First-principles data

Na6O(SO4)2 (Fm-3m) was studied in DFT-r2SCAN, where its average volume per atom equals 13.1 Å3/atom.
OsSc2 (Pnma, no. 62) was studied in DFT-r2SCAN, where its average volume per atom equals 19.5 Å3/atom.